{"formula": "HfZrRuRh", "sg": "F-43m", "xc": "r2SCAN meta-GGA", "electrons per atom (filled shells, Hf 5d)": 2.8, "band centre from the Fermi level (filled shells, Hf 5d) [eV]": -3.24, "electrons per atom (filled shells, Zr 4d)": 2.9, "band centre from the Fermi level (filled shells, Zr 4d) [eV]": -3.23, "electrons per atom (filled shells, Ru 4d)": 7.4, "band centre from the Fermi level (filled shells, Ru 4d) [eV]": -2.95}
{"formula": "BiFeO4", "sg": "Cmmm", "xc": "r2SCAN+U", "electrons per atom (filled shells, Bi 6s)": 1.0, "band centre from the valence band top (filled shells, Bi 6s) [eV]": -9.24, "electrons per atom (filled shells, Bi 6p)": 1.1, "band centre from the valence band top (filled shells, Bi 6p) [eV]": -4.33, "electrons per atom (filled shells, Fe 3d)": 5.6, "band centre from the valence band top (filled shells, Fe 3d) [eV]": -5.66}
{"formula": "Ba2Cu3ScO6", "sg": "P4/mmm", "xc": "r2SCAN+U", "electrons per atom (filled shells, Ba 5p)": 5.9, "band centre from the valence band top (filled shells, Ba 5p) [eV]": -11.44, "electrons per atom (filled shells, Cu 3d)": 9.3, "band centre from the valence band top (filled shells, Cu 3d) [eV]": -3.47, "electrons per atom (filled shells, Sc 3d)": 1.1, "band centre from the valence band top (filled shells, Sc 3d) [eV]": -3.48}
{"formula": "C10H18CuN6S2", "sg": "P-1", "xc": "r2SCAN+rVV10", "electrons per atom (filled shells, H 1s)": 0.6, "band centre from the valence band top (filled shells, H 1s) [eV]": -6.26, "electrons per atom (filled shells, S 3p)": 4.5, "band centre from the valence band top (filled shells, S 3p) [eV]": -2.80}
{"formula": "AgMnO3", "sg": "P-1", "xc": "r2SCAN+U", "electrons per atom (filled shells, Ag 4d)": 9.4, "band centre from the Fermi level (filled shells, Ag 4d) [eV]": -3.20, "electrons per atom (filled shells, Mn 3d)": 4.8, "band centre from the Fermi level (filled shells, Mn 3d) [eV]": -4.25, "electrons per atom (filled shells, O 2p)": 4.9, "band centre from the Fermi level (filled shells, O 2p) [eV]": -3.44}
{"formula": "monoclinic FeC2O4·2H2O", "xc": "r2SCAN+U+rVV10", "electrons per atom (filled shells, O 2p)": 4.8, "band centre from the valence band top (filled shells, O 2p) [eV]": -5.27}
{"formula": "Sr5Pb3ZnO12", "sg": "P-62m", "xc": "r2SCAN meta-GGA", "electrons per atom (filled shells, Pb 6s)": 1.0, "band centre from the valence band top (filled shells, Pb 6s) [eV]": -6.33, "electrons per atom (filled shells, Pb 6p)": 0.9, "band centre from the valence band top (filled shells, Pb 6p) [eV]": -2.65, "electrons per atom (filled shells, Zn 3d)": 9.9, "band centre from the valence band top (filled shells, Zn 3d) [eV]": -5.21}
{"formula": "ZrCu3Ge2", "sg": "C2/m", "xc": "r2SCAN meta-GGA", "electrons per atom (filled shells, Ge 4p)": 3.3, "band centre from the Fermi level (filled shells, Ge 4p) [eV]": -3.91}
{"formula": "Ca2LaS3", "sg": "Immm", "xc": "r2SCAN meta-GGA", "electrons per atom (filled shells, La 5d)": 2.2, "electrons per atom (filled shells, La 4f)": 0.2, "band centre from the Fermi level (filled shells, La 4f) [eV]": -3.61, "electrons per atom (filled shells, S 3p)": 5.1, "band centre from the Fermi level (filled shells, S 3p) [eV]": -4.57}
{"formula": "Hf4SnS8", "sg": "R-3m", "xc": "r2SCAN meta-GGA", "electrons per atom (filled shells, Hf 5d)": 2.8, "electrons per atom (filled shells, Sn 5s)": 1.9, "band centre from the Fermi level (filled shells, Sn 5s) [eV]": -6.80, "electrons per atom (filled shells, Sn 5p)": 1.4, "electrons per atom (filled shells, S 3p)": 4.6, "band centre from the Fermi level (filled shells, S 3p) [eV]": -4.41}
{"formula": "Mg2NiIn8", "sg": "P4/mmm", "xc": "r2SCAN meta-GGA", "electrons per atom (filled shells, Ni 3d)": 8.9, "band centre from the Fermi level (filled shells, Ni 3d) [eV]": -1.87, "electrons per atom (filled shells, In 5s)": 1.2, "band centre from the Fermi level (filled shells, In 5s) [eV]": -5.31, "electrons per atom (filled shells, In 5p)": 2.1, "band centre from the Fermi level (filled shells, In 5p) [eV]": -3.55}
{"formula": "BaPtCuGa5", "sg": "Imm2", "xc": "r2SCAN meta-GGA", "electrons per atom (filled shells, Ba 5p)": 5.9, "band centre from the Fermi level (filled shells, Ba 5p) [eV]": -13.53, "electrons per atom (filled shells, Pt 5d)": 9.0, "band centre from the Fermi level (filled shells, Pt 5d) [eV]": -4.08, "electrons per atom (filled shells, Cu 3d)": 9.7, "band centre from the Fermi level (filled shells, Cu 3d) [eV]": -3.80}